At the r²SCAN+U level, Ba2FeO3 [P1] shows an E_form of -2.31 eV atom⁻¹.
At the PBE level, Ir₄V [#87] shows a density of 19.17 g cm⁻³, a formation energy ΔE_cp relative to the most competing phases of 96 meV per atom, an E_coh of 7.26 eV atom⁻¹ and a density of states at the Fermi level of 0.94 per eV per atom.
According to r²SCANh, TiVF6 [Fm-3m] has a calculated smallest direct band-gap energy E_g,dir of 1.36 eV and a density of 2.98 g cm⁻³.
At the r²SCAN+U level, ScFeZn₄O₇ [#156] shows a net magnetization of 0.00 μB/atom.